Ta2AlC in P63/mmc, Pd on Al's site by optB86b-vdW on r2SCAN geometries (remark: not checked against measurements) -> defect formation energy of dissolved Pd, chemical potentials fixed by bulk Pd and bulk Al 0.20 eV
SiH4* on Ni/Si-terminated NiSi(111) precovered with 1.7 CH2CHCH2/nm², 1.16 nm² cell by rev-vdW-DF2 (remark: this method missed its lab check on clean surfaces; it may split as it lands) -> energy of adsorption (negative = exothermic) -0.29 eV